DFT results

Task: estimate the r2SCAN with HSE06 band edges result for Zn on the Cd site in ordered Cd₀.₂Zn₀.₈Se (R3m) (in the growth that favours it most) (remark: Its formation energy is below zero at every Fermi level, so either the crystal takes up this defect in bulk, or a competing phase that would limit it isn't listed).
Answer: formation energy with Fermi level in mid gap -0.20 eV

Q: What does r2SCAN+rVV10 with HSE06 band edges give for F at the Se position in BaAgScSe₃ (P2₁/m) (site 2e at 0.54 0.25 0.36, in the growth that favours it most)?
A: The formation energy with Fermi level in mid gap is 1.57 eV.